With HSE06@PBE, we obtain for indium aluminum oxide (InAlO3) [R3c] (+2% biaxial strain in the (0001) plane, other dimensions held) a calculated Eg^dir of 3.532 eV.
With PBEsol+D3(BJ), we obtain for potassium iodide (KI3) [I4/mmm] (remark: doubtful: it includes the strain energy of another functional's geometry) an E_f of -1.10 eV per atom. In experiments on KI3 (phase not stated), the formation enthalpy is -328 kJ/mol (298 K).
With PBE, we obtain for MgMnF4 [Cmmm] (on the lattice of MgCoF4) a calculated band gap of 1.99 eV.
With HSE03, we obtain for hafnium titanium oxide (HfTiO4) [I41/amd] a calculated Eg^dir of 5.011 eV.
With PBEsol, we obtain for elpasolite Cs2AgSbCl6 (+3.6% shear strain between [110] and [001]) a strain energy per atom of 1.067 meV atom⁻¹ and a τ of 0.320 GPa.
With PET-OMat-S (machine-learned potential), we obtain for YScAlN3 [Imm2] a cell volume per atom of 11.8 Å³/atom.
With PBE, we obtain for wurtzite GaN (-0.5% uniaxial strain along [11-20]) a hole effective mass mh* harmonically averaged over directions of 0.383 m0, a strain energy per atom of 0.271 meV atom⁻¹ and an applied uniaxial stress (σ > 0 for tension) of -1.391 GPa. In experiments on unstrained GaN (hexagonal, P63mc), the hole mass is 0.8 m_e (300 K).
With PBEsol, we obtain for the Fe-Pt compound FePt3 [P4/mmm] a unit-cell edge length a of 3.866 Å, a unit-cell edge length c of 3.825 Å, a density ρ of 18.62 g/cc, a ⟨dNN⟩ of 2.719 Å, a minimum first-shell coordination distance d_min of Fe of 2.719 Å and a distance from iron to the furthest atom in its first coordination sphere of 2.734 Å. In the lab, FePt3 (isoferroplatinum, Pm-3m) shows a density of 18.42 g/cm³ (calculated from X-ray cell).